GaAl₅P₅N in P3m1
functional: r2SCAN meta-GGA
directionally averaged hole effective mass (harmonic mean): 0.361 m0

CsIF₆ in R3̄m
functional: MS2
remark: doubtful
directionally averaged hole effective mass (harmonic mean): 5.250 m0

C₂₈H₂₂O₂S₄ in P2₁/c, at 0.5 GPa
functional: rVV10
directionally averaged hole effective mass (harmonic mean): 1.384 m0

C₁₀H₆S₂ in P1̄, at 0.5 GPa
functional: r2SCAN+D3(BJ)-ATM
remark: doubtful
directionally averaged hole effective mass (harmonic mean): 2.865 m0

Cs2PdIClBr2 in Pm
functional: r2SCAN+rVV10
remark: doubtful
directionally averaged hole effective mass (harmonic mean): 2.380 m0

Ar in Fm3̄m, at 4 GPa
functional: rVV10
remark: doubtful
directionally averaged hole effective mass (harmonic mean): 1.493 m0

MgAl₂O₄ in R3m, -2.4% uniaxial strain parallel to [112̄0]
functional: HSE06 hybrid DFT
remark: doubtful
directionally averaged hole effective mass (harmonic mean): 1.814 m0

CuBSSe in Cc
functional: DFT (PBEsol)
directionally averaged hole effective mass (harmonic mean): 0.350 m0

Cd2HgZnTe4 in Cm, +3% shear strain between [001] and [010]
functional: WC
directionally averaged hole effective mass (harmonic mean): 0.093 m0

ordered Mg₀.₅Zn₀.₅O in Cm, biaxial ε∥ = +0.8%, (001) plane
functional: r2SCAN meta-GGA
remark: doubtful
directionally averaged hole effective mass (harmonic mean): 1.029 m0

thiourea (CH₄N₂S) in Pnma
functional: r2SCAN+D3(BJ)
remark: doubtful
directionally averaged hole effective mass (harmonic mean): 1.248 m0

K2CdTiO4 in I-4
functional: r2SCAN meta-GGA
remark: doubtful
directionally averaged hole effective mass (harmonic mean): 6.502 m0

InAl₅P₂As₄ in P3m1, at 2 GPa
functional: MS1
directionally averaged hole effective mass (harmonic mean): 0.294 m0

ordered ZnSe₀.₁₂₅S₀.₃₇₅Te₀.₅ in C2
functional: DFT (PBEsol)
directionally averaged hole effective mass (harmonic mean): 0.266 m0

Mg₂LiAlSe₄ in I4̄2m
functional: DFT (PBEsol)
directionally averaged hole effective mass (harmonic mean): 0.622 m0
VRH shear modulus G: 15.74 GPa
Hill Young's modulus EH: 42.10 GPa
elastic constant C11: 56.54 GPa
elastic constant C12: 33.62 GPa

LiFeBr₂I₂ in C2, biaxial ε∥ = +1.5%, (001) plane
functional: HSEsol
directionally averaged hole effective mass (harmonic mean): 3.411 m0
maximum local spin moment: 3.953 μB